crystal  symmetry  theory  remark  result
HfSiGe2  Pm  PET-OMat-S (machine-learned potential)  doubtful; without LO-TO splitting  highest zone-center phonon 345 cm-1
PrBi2O4Cl  P4/mmm  HSE06  -  calculated band gap 0.00 eV